Simulation summary

We ran DFT (PBEsol) on Y4Co2InGa3 (Cm) and found that its mean distance from Ga to its 3 nearest neighbours is 2.639 Å and its mean distance from In to its 3 nearest neighbours is 2.623 Å.